First-principles data

We ran r2SCAN on Ga<sub>2</sub>PdMg<sub>3</sub>Y<sub>3</sub> (11-20) (P-62m) (top layer half a plane of Mg, then 2 Mg) and found that its WF is 3.5 eV.
We ran r2SCAN on the (001) surface of HfCuGe2 (P4/nmm) (ending in Hf over Ge) and found that its WF is 3.4 eV.